Computed values

Pb3S2Se in I4/mmm, +1% uniaxial strain parallel to [001] by r2SCAN -> ΔE vs. the undeformed cell 1.065 meV per atom, uniaxial stress (tension positive) 1.211 GPa
Hf6NiSb2 in P-62m, +0.5% biaxial strain in the (0001) plane by PBEsol -> calculated band gap Eg 0.00 eV
ZrTa3C4 in C2/m, (001) biaxial strain, ε = -0.5% by PBEsol -> calculated band gap Eg 0.00 eV
rocksalt BaS, +2% uniaxial strain parallel to [110] by PBEsol -> ΔE vs. the undeformed cell 2.070 meV per atom, uniaxial stress (tension positive) 1.114 GPa
MgZnSn2O6 in R3 by LDA -> calculated band gap Eg 2.05 eV
alpha-SnO by PBE+D3 (remark: doubtful: it includes the strain energy of another functional's geometry) -> relative energy vs. the Cmc21 polymorph -127.9 meV per atom
Cu3Sb in Pmmn, fixed Ni3Sb cell by SCAN -> density of states within about 0.2 eV of the Fermi energy 0.135 states/eV per atom
Bi2GaAlO6 in P-6m2 by PBE (remark: doubtful: it includes the strain energy of another functional's geometry) -> formation energy per atom -1.63 eV/atom